Calculated properties

crystal & case & method & remark & ⁶⁹Ga isotropic hyperfine coupling [MHz] & ⁶⁹Ga anisotropic hyperfine parameter b (A∥ = a + 2b) [MHz] \\
\hline
gallium mononitride & Si$_\text{Ga}$-Fe$_\text{Ga}$ pair, charge +1, spin 5/2, about C1 symmetry, nucleus: Ga with 4 N at 1.94 to 1.96 Å, 3.19 Å from the atom with the most spin & DD-PBE0 on HSE06 geometries & the isotropic part lacks core polarization & 7.13 & 1.13 \\